The recoil ejection of OH from the surface of H-terminated Si0.5Ge0.5(100)-(2×1), one H per dimer atom, with added O at 19.6 nm⁻² (OH recoiling as a unit along the outward normal, bound to the surface by 1 O–Si bond, its O initially 1.43 Å below the uppermost atom, 1.22 nm² supercell at 0 K) was studied in r²SCAN molecular dynamics (remark: not checked against measurements), where its est. post-escape outward K.E. of OH (recoil energy 7.25 eV) equals 0.20 eV and its est. post-escape outward K.E. of OH (recoil energy 8.515 eV) equals 1.77 eV.